Compound; Symmetry; Case; Method; Remark; Lowest optical phonon at the zone centre (negative if imaginary) [cm⁻¹]
Al3 Pt1 Rh1 Ru1; Amm2; +1.5% (001) biaxial strain; PET-OMAD-S (machine-learned potential); -; 109.5
Ba1 Bi2 Mn1 O1 Ti1; Pmmm; -; r²SCAN; doubtful; 68.41
In1 Ti8; I4/mmm; -; r²SCAN; -; 116.7
Cr3 N2; R3̄m; -; HSE06; -; 152.5